Simulation summary

Calculations on a Si dopant on a B site in ScBS3 (space group No. 119) (1 in 5) with PBEsol (remark: doubtful) yield an average DOS within approximately ±0.4 eV of the Fermi level of 0.080 states/eV per atom.
With r2SCAN, we obtain for an As dopant on a Sn site (site 2 of 2) in ordered Sn0.2Ge0.8 (space group No. 8) (1 in 6) an average DOS within approximately ±0.4 eV of the Fermi level of 0.120 states/eV per atom.
Calculations on Zr substituting for Hf in HfNbC2 (space group P4/mmm) (1 in 8) with TPSS yield an average DOS within approximately ±0.4 eV of the Fermi level of 0.280 states/eV per atom.
Calculations on a neutral Se vacancy (next to 2 Ga and 4 In) in ordered In0.5Ga0.5Se (space group No. 123) (32-atom cell) with LDA yield an average DOS within approximately ±0.4 eV of the Fermi level of 0.332 states/eV per atom.
Calculations on Pt substituting for Fe in Fe2Ni (space group I4/mmm) (under -2% of biaxial strain in the (001) plane, 1 in 18) with PBE yield an average DOS within approximately ±0.4 eV of the Fermi level of 0.856 states/eV per atom, a spin polarization ratio near the Fermi energy of -19.62 %, a total magnetic moment per cell of 47.73 μ_B and a largest local magnetic moment (spin contribution) of 2.509 μ_B.
Calculations on ordered Co2Hf0.5Zr0.5Si1.5Ge0.5 (space group No. 38) with PBE yield an average DOS within approximately ±0.4 eV of the Fermi level of 0.619 states/eV per atom and an energy of mixing ΔE_mix (reference states: Co4HfZrSi4 and Co4HfZrGe4, both in space group Cmmm) of 2.827 meV per atom.
Calculations on a C dopant on a N site (site 3 of 4) in Ta5NbN6 (space group No. 25) (1 in 12) with PBEsol yield an average DOS within approximately ±0.4 eV of the Fermi level of 0.236 states/eV per atom.
With PBEsol, we obtain for Sb substituting for Ni in NiAl2O4 (space group Fd-3m) (1 in 4) an average DOS within approximately ±0.4 eV of the Fermi level of 0.311 states/eV per atom, a spin polarization ratio near the Fermi energy of -98.61 %, a total magnetic moment per cell of 5 μ_B and a largest local magnetic moment (spin contribution) of 1.383 μ_B.
With PW91, we obtain for a substitutional Cu dopant in face-centered cubic Au (1 in 27) (remark: doubtful) an average DOS within approximately ±0.4 eV of the Fermi level of 0.230 states/eV per atom.
With PBEsol, we obtain for a Ta dopant on a Hf site in ordered Hf0.2Ti0.8N (space group No. 166) (1 in 4) an average DOS within approximately ±0.4 eV of the Fermi level of 0.401 states/eV per atom.
Calculations on a neutral W vacancy in TaWS4 (space group No. 187) (24-atom cell) with PBE yield an average DOS within approximately ±0.4 eV of the Fermi level of 0.625 states/eV per atom.
Calculations on ordered NbAs0.25P0.75 (space group No. 25) (under -2% of biaxial strain in the (001) plane ({001} on the underlying tetragonal axes)) with WC yield an average DOS within approximately ±0.4 eV of the Fermi level of 0.286 states/eV per atom.
Calculations on Sn substituting for Sb (next to 1 Cd and 3 In) in SrInCdSb2 (space group P3m1) (25% Sn) with r2SCAN yield an average DOS within approximately ±0.4 eV of the Fermi level of 0.216 states/eV per atom.
Calculations on a two-dimensional structure of Ca2CuO2Br2 with optB88-vdW (remark: doubtful) yield an average DOS within approximately ±0.4 eV of the Fermi level of 0.112 states/eV per atom.
Calculations on a neutral W vacancy in TiWTaC3 (space group No. 44) (30-atom cell) with rSCAN yield an average DOS within approximately ±0.4 eV of the Fermi level of 0.266 states/eV per atom.
With PBEsol, we obtain for a Ta dopant on a Nb site in HfNbCN (space group No. 160) (1 in 7) an average DOS within approximately ±0.4 eV of the Fermi level of 0.304 states/eV per atom.